NbB<sub>2</sub> in P6/mmm, Os<sub>i</sub> migration by DFT (r2SCAN) -> magnetic moment of Os (in the lowest state) 0 μB, relaxation volume (in the lowest state) 25.5 Å³, shortest Os-B distance (in the lowest state) 1.99 Å